crystal & symmetry & case & theory & nearest-neighbour distance d$_{NN}$ of Nb (neighbour: N), charge -1 [Å] & displacement of Nb from the lattice site in charge state -1 [Å] & nearest-neighbour distance d$_{NN}$ of Nb (neighbour: N), charge -2 [Å] & displacement of Nb from the lattice site in charge state -2 [Å] \\
\hline
ScAl$_7$N$_8$ & Cm & niobium substitutional on aluminum ($\mathrm{Nb_{Al}}$), an ordered alloy, on the 2a site with 4 N neighbours at a mean 1.91 Å & DD-RSH-CAM & 2.07 & 0.45 & 2.10 & 0.56 \\